Calculated properties

tetragonal AlInP2(100) [zincblende (110)]/cubic CaSe(100) stack / r²SCAN+rVV10 with HSE06 band edges / VBM of the film relative to the substrate: 0.0854 eV / CBM of the film relative to the substrate: -0.574 eV